Computed values

## silanol-terminated SiO2(101) in the α-cristobalite structure, αOH = 4.9 OH/nm² (single silanols only), reaction Fe(CO)5 → Fe(CO)4* + CO (neutral ligand's displacement), 1.63 nm² cell
ωB97M-V//r²SCAN+rVV10 results
remark: not checked against measurements
reactant adsorption energy (negative if bound): -0.55 eV
reaction energy after desorption of the gaseous product, relative to the separated reactants: 0.72 eV
reaction energy from separated reactants to adsorbed products, before desorption: 0.51 eV
energy required to desorb the gaseous product: 0.21 eV

## p(2×2) buckled-dimer reconstruction of clean Si(100), etch step CF3I(g) → CF3 (on 1 Si) + I (on 1 Si) (CF3I breaking its C-I bond), 1.18 nm² cell
r²SCAN+rVV10 results
remark: not checked against measurements
E_ads of the reactant (negative if bound): -0.72 eV
product energy minus the sum of the isolated reactant energies: -3.41 eV
ΔE of the same dissociation, separated reactants to lowest-energy product found, bonding not necessarily as in the equation: -3.59 eV